Computed values

NiAg4Cu2 in I4/mmm
functional: vdW-DF-cx
DOS within ~0.2 eV of EF: 0.381 states/eV per atom

CdPbSTe in R3m, No. 160
functional: DFT (PBEsol)
remark: doubtful
static k value: 14.7

Ag3Al5 in P-6m2
functional: HSE06 hybrid DFT
lowest optical-branch frequency at the BZ center (negative for an imaginary mode): 31.65 cm⁻¹

Ba2F6Pb in Immm, No. 71, biaxially strained by +1.6% in the (010) plane
functional: HSE06+BSE
binding energy of the lowest Q = 0 exciton: 1.440 eV
excitation energy of the lowest-lying bright excitonic state: 5.158 eV
n at 589 nm including e–h interaction: 1.716